Simulation summary

interstitial H near the interface of Al2O3 on cation-terminated In0.5Ga0.5As(001), 0.4 Å into the amorphous Al2O3 from interface 1, the upper cation-terminated (001) face of In0.5Ga0.5As against Al2O3, bonded to 1 O at charge +1, bonded to 1 In at charge -1 / HSE06 (remark: one site in one model; one charge is only metastable; includes a wider rearrangement of the stack; the H stays a proton, with its electrons on the stack's own atoms; not converged with the cell's size; a charge may be bound only by the small cell; this method missed its lab check) / transition level above valence band of In0.5Ga0.5As (0/-1): 0.81 eV / transition level below conduction band of In0.5Ga0.5As (0/-1): -0.29 eV / transition level above valence band of amorphous Al2O3 (0/-1): 3.15 eV / transition level below conduction band of amorphous Al2O3 (0/-1): 2.29 eV
near-interface H_i at the InP(001)/pseudomorphic In0.5Ga0.5As interface, 3.1 Å deep on the In0.5Ga0.5As side of interface 1, q = +1 bonds to 1 As, q = -1 bonds to 1 Ga / r2SCAN (remark: one site in one model; one charge is only metastable; the same calculation in HSE06 missed its lab check) / transition level above valence band of In0.5Ga0.5As (+1/0): 0.82 eV / transition level above valence band of In0.5Ga0.5As (+1/-1): 0.52 eV / transition level above valence band of In0.5Ga0.5As (0/-1): 0.21 eV